Computed values

- interstitial F in a stack of monoclinic HfO2(010) between TiN(001) electrodes with 3.7 more O per nm², 2.3 Å inside the electrode from interface 1, 9.4×10¹³ per cm²: DFT-HSE06 (remark: one site in one model; the defect moves or rebonds away from this site; not checked against measurements) E_f at the electrode's EF (F2 molecule reference) 1.40 eV
- alpha-quartz SiO2 (P3221), As on Si's site next to Zr on Si's site, net spin 1 μB at charge 0 and 0 μB at charge -1: DD-r2SCAN (remark: one charge is never the lowest (negative U); such values missed their lab check) free-to-bound emission linewidth at 0 K (electron capture in charge state 0) 0.67 eV, full width at half maximum of the emission band at 0 K for hole capture at charge -1 0.60 eV
- bare tetragonal SrTiO3(001), TiO2-ended, ordered monolayer of the phosphonic acid C4H11O3P (R-PO(OH)2 → RPO3H* + H*, R = butyl, H* on a surface anion), 4.95 molecules/nm², 3 per cell: r2SCAN+rVV10 on rev-vdW-DF2 geometries (remark: not checked against measurements; a proton has passed between the heads, so the equation gives their average form) ΔE_rxn per molecule (vs uncoated surface + gas, negative if favourable) -2.97 eV
- the gas-phase protolysis YCl3 + CH3OH → Y(CH3O)Cl2 + HCl: collision-limit rate theory on ωB97M-V//ωB97X-D3(BJ) (remark: this method missed its lab check on rates; no saddle was found, and the real rate may be far lower; the pair may be trapped as a complex) log10 P_rxn per collision (upper limit, 100 °C, high-P limit) -4.1, log10 P_rxn per collision (upper limit, 200 °C, high-P limit) -3.3, log10 P_rxn per collision (upper limit, 300 °C, high-P limit) -2.8, log10 P_rxn per collision (upper limit, 400 °C, high-P limit) -2.4
- AlN, Li_Al-Mg_Al pair, lowest-energy configuration for each charge state: DFT-HSE06 (remark: the spin is unsure; not checked against measurements) relaxation volume in charge state 0 9.3 Å^3, slope of the defect formation energy versus biaxial strain in the (001) plane (tensile positive) for charge state 0 -242 meV/%, lowest slope of formation energy vs. tensile strain among defect orientations, uniaxial stress along [100], charge 0 -86 meV/%, highest slope of formation energy vs. tensile strain among defect orientations, uniaxial stress along [100], charge 0 -85 meV/%
- amorphous multicomponent oxide with In, Ga and Zn cations in a mole ratio of 5:1:6, Zn atom (bonded to 5 O at 2.05 to 2.35 Å), pristine, quenched model 7: DFT-r2SCAN (remark: such values missed their lab check; a learned potential made the glass) C_Q(⁶⁷Zn) -6.7 MHz, ηQ 0.81
- theta-Al2O3, migration of the He interstitial, path: the lowest for long-range travel along one line, charge 0: DFT-HSE06 (remark: not checked against measurements) migration energy barrier 0.81 eV, ΔVm (> 0 if the migration barrier rises under compression) 2.3 Å^3, slope of migration energy vs. tensile biaxial strain in the (001) plane -65 meV/%, strain derivative of the migration barrier for uniaxial stress along [100] (tensile strain positive) -21 meV/%
- GaP (F-43m) with Be on 3.12% of the Ga sites (7.7×10²⁰ cm⁻³), periodic array of neutral dopants, at the undoped r2SCAN lattice, no spin-orbit coupling: DFT-r2SCAN (remark: not checked against measurements) free-hole-to-acceptor ratio p/NA 1
- hydroxylated monoclinic ZrO2(-111), with 4.5 bridging OH per nm², surface O atom (bonded to 3 Zr, and to Si of the adsorbate; 1.1 Å below the adsorbate-free surface's top heavy atom) beside intact adsorbed SiH2(NHtBu)2, coverage 0.75 per nm²: r2SCAN ΔSCF on r2SCAN+rVV10 geometries (remark: its lab check passed, but had no case like this; a bond of the surface opens) EB(O 1s) (adsorbate-free surface E_vac = 0, calibrated to one experimental line) 535.29 eV, oxygen 1s core-electron binding energy shift (ΔCEBE) from the same level in the substrate 0.63 eV, O 1s CLS in the initial-state approximation, relative to the substrate peak 0.28 eV, screening component of the substrate-referenced oxygen 1s binding-energy shift 0.35 eV
- single Zn atom adsorbed on clean MgO(100): transition-state theory on rev-vdW-DF2 (remark: the same calculation in r2SCAN+rVV10 missed its lab check on barriers; the prefactor is assumed, and may be tenfold off; only a scale, as the barrier is under 3 kT) hopping rate per path in the easiest direction at 25 °C 4.7e+12 s⁻¹, hopping rate per path in the easiest direction at 100 °C 6.3e+12 s⁻¹, hopping rate per path in the easiest direction at 250 °C 9.3e+12 s⁻¹, hopping rate per path in the easiest direction at 400 °C 1.2e+13 s⁻¹
- a-In-Ga-O (cation ratio In:Ga = 1:2), O atom (neighbours Ga at 1.87 Å (which has 4 O), Ga at 1.89 Å (4 O), Ga at 1.93 Å (4 O); 1.67 Å from the defect) at an O vacancy (charge +2; the missing O was bonded to 1 In and 2 Ga; nearest metals Ga at 2.0 Å, Ga at 2.1 Å, In at 2.2 Å, Ga at 3.3 Å and Ga at 3.5 Å), smeared by 1 eV, energy axis anchored to the peak position measured for ZnO: r2SCAN with half a core hole (remark: such values missed their lab check; a learned potential made the glass) onset energy of the oxygen K-edge NEXAFS spectrum at the 0.25 Mb level 533.34 eV, centroid energy of the O K-edge absorption spectrum between 528 and 548 eV 539.15 eV, E_peak of the O K-edge absorption (single peak) 537.2 eV
- Zn_3 on Mo(110)-(2×1)-O (0.5 ML, threefold hollow sites), most stable horizontal arrangement: r2SCAN+rVV10 shortest Zn-Zn distance in the cluster 2.56 Å, closest contact with a surface O atom 2.53 Å, sum of the Bader charges of the cluster atoms 0.37 e, μ_spin(cluster), Hirshfeld 0.0 μB, binding energy of the cluster to the surface, relative to the free cluster in the same frozen geometry (positive if bound) 4.00 eV